Computed values

| Compound | Space group | Functional | Remark | top zone-centre optical mode [1/cm] |
|---|---|---|---|---|
| ZrV2C2 | R-3m | PET-OMAD-S (machine-learned potential) | without LO-TO splitting | 632 |